Calculated properties

r2SCAN+rVV10 predicts that O-deficient t-Hf$_{0.5}$Zr$_{0.5}$O$_2$ (P42/nmc) with 6.25% of O sites vacant and uncompensated (σ = 0, single SQS configuration, Hf$_{16}$Zr$_{16}$O$_{60}$) (remark: not checked against measurements) has a calculated bandgap energy (counting any defect levels) of 0.94 eV.